Computed values

Within SevenNet-l3i5 (machine-learned potential), Ag₃Pd₂ [R3̄m] is found to have a min. optical phonon freq. at Γ (imag. as negative) of 45.51 1/cm.
Within HSE06+D3, C₈H₄As₂ [P2₁/c] is found to have a unit-cell edge length a of 4.370 angstrom, a b-axis lattice constant of 8.204 angstrom, a lattice constant c of 12.56 angstrom, a theoretical density of 1.891 g/cm3, an average nearest-neighbour interatomic distance of 1.257 angstrom and a lattice parameter β (conventional cell) of 102.9 degrees.
ordered SnVS₀.₅Te₃.₅ [P3m1] was studied in r²SCAN+D3(BJ), where its theoretical density equals 6.412 g/cm3, its average nearest-neighbour interatomic distance equals 2.828 angstrom, its unit-cell edge length a equals 3.617 angstrom, its lattice constant c equals 28.91 angstrom and its average distance from the Sn site to its 6 nearest neighbors equals 3.033 angstrom.
AgCuHfRb₂Te₄ [C222] (pressurized to 2 GPa) was studied in PET-OMat-S (machine-learned potential), where its average volume per atom equals 31.7 A^3/atom.
PbPd₂Sc₂ [P4/mbm] was studied in r²SCAN-L (remark: doubtful), where its density of states N(E) averaged over approximately E_F ± 0.2 eV equals 0.503 states/eV per atom.
Al₂C₄Ti₃W₃ [P3m1] (+1.6% uniaxial deformation along [0001], cell otherwise fixed) was studied in MACE-MPA-0 (machine-learned potential), where its strain energy E_s equals 4.184 meV per atom and its uniaxial stress (tension positive) equals 6.764 GPa.
Within MACE-MPA-0 (machine-learned potential), HgIn₂Sc [P4/mmm] (remark: without LO-TO splitting) is found to have a maximum zone-center phonon frequency (no LO-TO splitting) of 173 1/cm.
Within r²SCAN-L, CoPdTi₆ [I4/mmm] (remark: doubtful: it includes the strain energy of another functional's geometry) is found to have a heat of formation of -0.20 eV per atom.
Within HSE06, BiBr₆InNa₂ [R3] is found to have a theoretical E_gap of 2.64 eV.
HfZrGa2 [C2] was studied in SevenNet-0 (machine-learned potential), where its average volume per atom equals 19.2 A^3/atom.
Within PBEsol, Ga₂O₆SnZn [R3] is found to have a strong-absorption onset (α = 10 μm⁻¹) of 3.535 eV, a reflectance (589 nm) of 15.62 %, a refractive index n (λ = 589 nm) of 2.306, a 589 nm extinction coefficient of 0.027, a refractive index n (λ = 193 nm) of 2.368 and a 193 nm extinction coefficient of 0.753.
CoPt₇ [Fm3̄m] (biaxial ε_∥ = -2%, (001) plane) was studied in LDA, where its average volume per atom equals 14.1 A^3/atom.